Hf3NbO8 (No. 121), -1.5% strain applied along the [001] axis by GGA-PBEsol => E_strain 2.398 meV/atom, uniaxial normal stress (compression negative) -5.020 GPa